Compound, Symmetry, System, Functional, Remark, Result
orthorhombic IrAg₂NiAl₄, Pmm2, -, SevenNet-l3i5 (machine-learned potential), -, lowest ω_opt(Γ) (< 0 if imaginary) 28.10 cm-1
monoclinic YAl₂BN₄, Pm, -, PBE, -, electron band mass 0.28 m_e
hexagonal LiBaBi, P-62m, -, PBE, -, bulk elastic modulus 26 GPa
trigonal Li₃Ag₃PAs, P3m1, -, MACE-MPA-0 (machine-learned potential), without LO-TO splitting, highest phonon wavenumber at q = 0 (without LO–TO splitting) 364 cm-1
monoclinic ordered Cd₀.₅Zn₀.₅Cl₂, C2/m, -, PET-OMAD-S+D3(BJ) (machine-learned potential), -, isotropic shear modulus μ (Hill approximation) 13.77 GPa; Hill-averaged Young's modulus 35.52 GPa
rhombohedral La₂NiZnS₆, R-3, external pressure of 1 GPa, r2SCAN, -, calculated electronic band gap 0.00 eV
orthorhombic ordered In₀.₄Ga₀.₄Al₀.₂N, C222₁, -, PBE, -, d_max from N to its first coordination shell 2.162 Å
hexagonal ordered Ta₀.₅Nb₀.₅N, P-6m2, +3% equibiaxial strain in (0001), LDA (VWN), -, N(E) within ~0.2 eV of E_F 0.235 states/eV per atom; Fermi velocity averaged over the Fermi surface 4.906 10⁵ m/s